Ga₂Se₅ (space group C2/m, No. 12) by DD-RSH-CAM with spin-orbit coupling -> offset of the lowest direct gap above the band gap calculated with DD-RSH-CAM 0.36 eV
Ag₃PSe₄ (space group Pmn2₁, No. 31) by r2SCAN -> calculated band gap 0.83 eV
ZnSiAsP (space group I2₁2₁2₁, No. 24) by r2SCAN -> density ρ 4.11 g/cm3, energy relative to competing phases 8 meV/atom, cohesive energy Ec 3.43 eV per atom
CdSnSbAs (space group Cc, No. 9) by r2SCAN+rVV10 -> magnetization M 0.00 μB per atom
tetragonal tungsten disilicide by r2SCAN+rVV10 -> density ρ 9.95 g/cm3, energy relative to competing phases -109 meV/atom, cohesive energy Ec 6.34 eV per atom, density of states at the Fermi energy 0.06 per eV per atom; vs experiment: density = 9.86 g/cm³
VS3 (space group P21/m), (10-3) surface by r2SCAN+D4 -> specific surface energy 0.27 J/m^2
chalcopyrite ZGP by r2SCAN -> density ρ 4.17 g/cm3, energy relative to competing phases -40 meV/atom, cohesive energy Ec 3.32 eV per atom; vs experiment: density = 4.17 g/cm³ (chalcopyrite)
AuIn₁₆Ge₁₆Te₄₇ (space group Cm, No. 8) by r2SCAN+rVV10 -> density ρ 6.02 g/cm3, energy relative to competing phases 17 meV/atom, cohesive energy Ec 3.11 eV per atom, density of states at the Fermi energy 0.00 per eV per atom
CuCrP2S6 (space group C2/c) by r2SCAN+rVV10 (remark: the magnetic order is undecided) -> maximum local moment m_max 2.80 μ_B, magnetic polarization J 0.00 T, energetic preference for ferromagnetism over the lowest-lying alternative ordering -1 meV per magnetic atom
Sr2VCl6 (space group P321), (11-21) surface by r2SCAN (remark: may be polar) -> specific surface energy 0.40 J/m^2
BaCuSe₂ (space group P4/nmm, No. 129) by r2SCAN+rVV10 -> heat of formation -1.32 eV per atom
Ni2InSbO6 (space group R3) by r2SCAN -> heat of formation -1.50 eV per atom
Hf6N (space group P-31c), (11-22) surface by r2SCAN (remark: on (11−22), next to Hf) -> DFT-r2SCAN energy of side-by-side H₂O dissociation products -3.41 eV
ordered InSb₀.₅As₀.₅ (space group P4̄m2, No. 115), (113)-oriented surface by r2SCAN+rVV10 -> specific surface energy 0.68 J/m^2
Rb₂MgWO₂(PO₄)₂ (space group P1, No. 1), (010)-oriented surface by r2SCAN -> E_ads (NH₃, metal/metalloid ion site) -1.66 eV
LiLa₄AuO₈ (space group Cmmm, No. 65), neutral La vacancy by r2SCAN -> M_tot(with vacancy) − M_tot(pristine) 1 μ_B
AgIrS₂ (space group P2₁/m, No. 11) by HSE06 -> calculated band gap 1.81 eV
HfTiIr (space group Imma, No. 74), (103)-oriented surface by r2SCAN -> specific surface energy 2.50 J/m^2
Sm₄PdCu₃ (space group Pmm2, No. 25), (001)-oriented surface by the study of adsorption in HSE06+D4 (starting from r2SCAN's structures) -> adsorption energy ΔE_H calculated with HSE06+D4 -0.69 eV, energy of adsorption of CO from the D4-corrected HSE06 hybrid functional -1.76 eV, HSE06+D4 adsorption energy difference ΔE_H* − ΔE_CO* 1.08 eV
Mg4Hg11CrS16 (space group I-42m), (110) surface by r2SCAN+rVV10 -> specific surface energy 0.47 J/m^2
ordered BeSn₀.₅Ge₀.₅P₂ (space group I4̄, No. 82) by HSE06 -> calculated smallest direct gap 1.83 eV, calculated band gap with SOC 1.58 eV
Li₃CuO₂ (space group Ibam, No. 72) by r2SCAN -> heat of formation -1.62 eV per atom
Mg₅Hf₃ (space group P6̄m2, No. 187) by r2SCAN -> magnetization M 0.00 μB per atom
MoNi₈ (space group I4/mmm, No. 139), (110)-oriented surface by RPBE -> adsorption energy of atomic oxygen at the GGA-RPBE level 0.098 eV